Simulation summary

KF·2H2O (Pmc2_1) by GW (G₀W₀@r2SCAN) → computed band gap 9.91 eV